First-principles data

formula, space group, case, method, result
B19 MoRh, -, ε_biax = +2% in the (100) plane, DFT (PBEsol), electronic DOS in a window of about ±0.2 eV centered on the Fermi energy 0.852 states/eV per atom; average Fermi velocity 4.618 10⁵ m/s; strain-induced change in total energy 18.69 meV/atom; avg. in-plane stress (+ = tension) 10.12 GPa
NiCuAl4, C2/m, -, WC, electronic DOS in a window of about ±0.2 eV centered on the Fermi energy 0.412 states/eV per atom
cubic As1 Fe1 Mn2, #216, -, DFT (PBEsol), electronic DOS in a window of about ±0.2 eV centered on the Fermi energy 0.779 states/eV per atom; average Fermi velocity 1.674 10⁵ m/s; DOS spin polarization near EF 96.82 %; Hill shear modulus 89.71 GPa; polycrystalline Young's modulus (Hill) 238.9 GPa; elastic stiffness constant C11 307.3 GPa
orthorhombic B2 Ti1 V1, #26, -, r2SCAN meta-GGA, electronic DOS in a window of about ±0.2 eV centered on the Fermi energy 0.409 states/eV per atom
ZrPt5Co2, I4/mmm, -, DFT (PBEsol), electronic DOS in a window of about ±0.2 eV centered on the Fermi energy 0.894 states/eV per atom; DOS spin polarization near EF -49.43 %; Hill shear modulus 106.3 GPa; polycrystalline Young's modulus (Hill) 278.6 GPa; elastic stiffness constant C11 358.0 GPa; elastic stiffness constant C12 189.4 GPa
tetragonal Ir1 Mg1 Sc2, #123, ε_biax = +0.5% in the (110) plane, HSE12s, electronic DOS in a window of about ±0.2 eV centered on the Fermi energy 0.346 states/eV per atom; average Fermi velocity 6.860 10⁵ m/s
monoclinic Ag3 Au1 Ba3 In2, #8, "ε_biax = +1% in the (100) plane, all other strains zero", MVS, electronic DOS in a window of about ±0.2 eV centered on the Fermi energy 0.645 states/eV per atom
rhombohedral Cd1 Pt1 Sr2, #160, -, r2SCAN+SOC, electronic DOS in a window of about ±0.2 eV centered on the Fermi energy 0.576 states/eV per atom
trigonal C5 Mo2 Si2 Ti1, #156, -, DFT (PBEsol), electronic DOS in a window of about ±0.2 eV centered on the Fermi energy 0.560 states/eV per atom
monoclinic As1 Se5 Zr4, #12, ε_biax = +1.2% in the (001) plane, HSE06 hybrid DFT, electronic DOS in a window of about ±0.2 eV centered on the Fermi energy 0.310 states/eV per atom; strain-induced change in total energy 3.266 meV/atom; avg. in-plane stress (+ = tension) 1.805 GPa
SrMoNO2, P4/mmm, -, DFT (PBEsol), electronic DOS in a window of about ±0.2 eV centered on the Fermi energy 0.217 states/eV per atom
Rh2Pd3Pt3, C222, -, r2SCAN+SOC, electronic DOS in a window of about ±0.2 eV centered on the Fermi energy 1.709 states/eV per atom
rhombohedral Al3 Ga2 N1 Sb4, #160, -, HSE06 hybrid DFT, electronic DOS in a window of about ±0.2 eV centered on the Fermi energy 0.075 states/eV per atom
UNi2In, Fm-3m, +2.4% biaxial strain in the (001) plane, HISS, electronic DOS in a window of about ±0.2 eV centered on the Fermi energy 0.701 states/eV per atom; average Fermi velocity 3.692 10⁵ m/s; strain-induced change in total energy 12.91 meV/atom; avg. in-plane stress (+ = tension) 4.975 GPa
CaTlO3, Pm-3m, -, rMGGAC, electronic DOS in a window of about ±0.2 eV centered on the Fermi energy 0.200 states/eV per atom
tetragonal Cd1 Se5 Sn4, #139, -, DFT (PBEsol), electronic DOS in a window of about ±0.2 eV centered on the Fermi energy 0.084 states/eV per atom